Simulation summary

With r2SCAN+rVV10, we obtain for Cs₂KEuCl₆ (#225) a D_calc of 3.19 g/cm3, an energy relative to competing phases of 15 meV atom⁻¹ and an energy of cohesion of 3.65 eV atom⁻¹.

Calculations on La2Ir3Si2 (Amm2) with DFT (PBE) yield a D_calc of 10.65 g/cm3, an energy of cohesion of 6.60 eV atom⁻¹ and a density of states at the Fermi energy of 0.61 per eV per atom.